Calculations on Zr3TiP2Te4 in Pm with optB88-vdW yield a near-Fermi-level density of states (DOS, window half-width ≈ 0.2 eV) of 0.438 states/eV per atom. Calculations on YTeCl in P4/nmm with r²SCAN yield a calculated minimum direct energy gap of 0.957 eV. Calculations on Mn2PtB2 in Cmmm with PBEsol (remark: doubtful: it relaxed to a cell whose proportions differ from the given one's by over 8%) yield a formation energy per atom of -0.40 eV per atom. Calculations on ordered PbS0.25Se0.5Te0.25 in P2/m (+0.8% biaxial strain in the (001) plane) with r²SCAN (remark: without LO-TO splitting) yield an ω_max(Γ) of 162 cm^-1. With HSE12s, we obtain for CaZn5S4Te2 in P3m1 a calculated E_gap of 1.05 eV. With r²SCAN, we obtain for Y2CoPtB in P4/mmm (+1.5% biaxial strain in the (110) plane) (remark: without LO-TO splitting) an ω_max(Γ) of 699 cm^-1. Calculations on Nb3Mo3IrAl in R3 with BEEF-vdW (remark: doubtful: the average over energy may be far from the value at the Fermi level itself, and can even change the other way) yield a near-Fermi-level density of states (DOS, window half-width ≈ 0.2 eV) of 1.202 states/eV per atom. With rVV10, we obtain for Sc2ZnIn in Fm-3m (on the lattice of Sc2ZnAl) a near-Fermi-level density of states (DOS, window half-width ≈ 0.2 eV) of 0.807 states/eV per atom and a Fermi velocity averaged over the Fermi surface of 2.479 10⁵ m/s.